DFT results

Ni2SnSb (P-6m2, hexagonal), -1.2% isotropic strain within the (0001) plane | r2SCAN meta-GGA | density of states within about 0.2 eV of the Fermi energy 0.467 states/eV per atom | average vF 6.786 10⁵ m/s | polarization-averaged intraband plasma energy 6.222 eV | ħω_p,ab 6.731 eV | Drude plasma energy ħω_p along the c axis 5.050 eV | ρ × λ (directional average) 9.599 10⁻¹⁶ Ω m²
Rh2PtNiAl4 (R-3m, rhombohedral) | r2SCAN+SOC | density of states within about 0.2 eV of the Fermi energy 0.562 states/eV per atom
TaNb2W3 (P4/mmm, tetragonal) | r2SCAN meta-GGA | density of states within about 0.2 eV of the Fermi energy 0.692 states/eV per atom
Ir2InGa (P4/mmm, tetragonal) | MS2 | density of states within about 0.2 eV of the Fermi energy 0.313 states/eV per atom | average vF 7.832 10⁵ m/s
VCuAl2 (P4/mmm, tetragonal) | DFT (PBEsol) | density of states within about 0.2 eV of the Fermi energy 0.409 states/eV per atom | average vF 3.765 10⁵ m/s | isotropic shear modulus μ (Hill approximation) 90.27 GPa | E_VRH 224.1 GPa | elastic stiffness constant C11 245.3 GPa | elastic stiffness constant C12 89.79 GPa
ZrTiRu2N4 (Pmmm, orthorhombic) | MVS | density of states within about 0.2 eV of the Fermi energy 0.560 states/eV per atom | spin polarization near EF -52.20 % | max. atomic spin moment ms 0.604 μB
C54 TiSi2 (Fddd, orthorhombic) | rSCAN | density of states within about 0.2 eV of the Fermi energy 0.348 states/eV per atom
2H-NbSe2 (P63/mmc), +1.5% shear strain between [1-100] and [0001] | SCAN+rVV10 | density of states within about 0.2 eV of the Fermi energy 0.913 states/eV per atom | total energy per atom referenced to zero strain 0.099 meV atom⁻¹ | shear stress τ 0.094 GPa
PtRh2 (P-3m1, trigonal), lattice parameters set to PtPd2 values | DFT (PBEsol) | density of states within about 0.2 eV of the Fermi energy 1.690 states/eV per atom | average vF 3.809 10⁵ m/s | polarization-averaged intraband plasma energy 8.072 eV | ħω_p,ab 8.392 eV | ρ × λ (directional average) 3.761 10⁻¹⁶ Ω m² | ρλ figure of merit for basal-plane transport 3.547 10⁻¹⁶ Ω m²
CdCuOS (P4/nmm, tetragonal), -1.5% isotropic strain within the (100) plane | TM | density of states within about 0.2 eV of the Fermi energy 0.256 states/eV per atom
Fe5Ni (P4/mmm), -1.5% uniaxial strain along [001] | SCAN+rVV10 (remark: not the ground state) | density of states within about 0.2 eV of the Fermi energy 0.725 states/eV per atom | spin polarization near EF -62.66 % | max. atomic spin moment ms 2.808 μB
A15 V3Pt, -0.75% uniaxial strain parallel to [110] | WC | density of states within about 0.2 eV of the Fermi energy 1.449 states/eV per atom